hydroxylated β-Ga2O3(010), with 5.8 terminal OH and 5.8 bridging OH per nm², surface O atom (bonded to 2 Ga, and to Ga of the adsorbate; 1.7 Å below the adsorbate-free surface's top heavy atom) beside the adsorbed product of the step O-GaEt2* + O3 → O-GaEt(CH2CH2-OOOH)* (earlier: GaEt3 binds at O-H and loses Et as C2H6), coverage 0.73 per nm² by r2SCAN+rVV10 (remark: the product may have lower forms) => shortest O-Ga bond distance 1.86 Å, longest O–Ga bond 1.92 Å, bond length between surface O and adsorbate Ga 1.92 Å